Simulation summary

Within PBE, ScInN₂ (R3̄m, no. 166) (uniaxial strain ∥ [0001]: -1.5%) is found to have an average transverse strain of 0.302 %.

Within PBEsol, GaAl₂PAs₂ (P3m1, no. 156) (uniaxial strain ∥ [0001]: -0.5%) is found to have an average transverse strain of 0.102 %.

CuO (P4₂/mmc, no. 131) (uniaxial strain ∥ [001]: +0.75%) was studied in PBE, where its average transverse strain equals -0.320 %.

C11b Cr2Al (I4/mmm) (+2% uniaxial strain along [110]) was studied in PBE, where its average transverse strain equals -0.507 %.

CuAl5 (P-3m1) (-3% uniaxial strain along [0001]) was studied in PBEsol, where its average transverse strain equals 1.400 %.

Within PBEsol, Cr2GaC MAX phase (P63/mmc) (-1.5% uniaxial strain along [1-100]) is found to have an average transverse strain of 0.356 %.

Within PBEsol, Hf₂NbN₃ (P3̄m1, no. 164) (uniaxial strain ∥ [0001]: +1.5%) is found to have an average transverse strain of -0.472 %.

Within PBEsol, GaAl₃O₆ (R3, no. 146) (uniaxial strain ∥ [112̄0]: -1%) is found to have an average transverse strain of 0.265 %.

Within PBEsol, Tl₂SbBi (P4/mmm, no. 123) (uniaxial strain ∥ [001]: -1%) is found to have an average transverse strain of 0.322 %.

Within PBE, AgCuBr₂ (R3m, no. 160) (uniaxial strain ∥ [0001]: +1.5%) is found to have an average transverse strain of -0.639 %.

Cd₅SeTe₄ (I4/mmm, no. 139) (uniaxial strain ∥ [110]: +1%) was studied in PBEsol, where its average transverse strain equals -0.245 %.

Within PBEsol, FeCo₂Si₆ (P3̄m1, no. 164) (uniaxial strain ∥ [0001]: +2%) is found to have an average transverse strain of -0.648 %.

Within PBEsol, CdSnO₃ (R32, no. 155) (uniaxial strain ∥ [11̄00]: +2.25%) is found to have an average transverse strain of -0.854 %.

Within PBE, GeScSbTe4 (I-4m2) (+0.75% uniaxial strain along [001]) is found to have an average transverse strain of -0.051 %.

PbSrTi₂O₆ (P4mm, no. 99) (uniaxial strain ∥ [110]: +3%) was studied in PBEsol, where its average transverse strain equals -0.912 %.

Within PBE, In₂GaAlO₆ (P6̄m2, no. 187) (uniaxial strain ∥ [0001]: -0.8%) is found to have an average transverse strain of 0.249 %.

CdZn₂O₃ (P6₃mc, no. 186) (uniaxial strain ∥ [0001]: +0.8%) was studied in PBEsol, where its average transverse strain equals -0.309 %.

Within PBE, CoNiSi₄ (R3̄m, no. 166) (uniaxial strain ∥ [0001]: +4.5%) is found to have an average transverse strain of -1.036 %.

VO₂ (I4/mmm, no. 139) (uniaxial strain ∥ [001]: +1%) was studied in PBEsol, where its average transverse strain equals -0.495 %.

Mo₂S₃Te (P3m1, no. 156) (uniaxial strain ∥ [0001]: +0.75%) was studied in PBE+D3(BJ), where its average transverse strain equals -0.035 %.

Mn₃Pt (P6₃/mmc, no. 194) (uniaxial strain ∥ [11̄00]: +3%) was studied in LDA, where its average transverse strain equals -0.745 %.

cassiterite (SnO₂) (uniaxial strain ∥ [001]: +1.5%) was studied in PBEsol, where its average transverse strain equals -0.545 %.

CoNi₃Si₄ (R3, no. 146) (uniaxial strain ∥ [0001]: -1%) was studied in PBEsol, where its average transverse strain equals 0.327 %.

defect chalcopyrite CdGa₂Te₄ (uniaxial strain ∥ [001]: +0.75%) was studied in PBE, where its average transverse strain equals -0.286 %.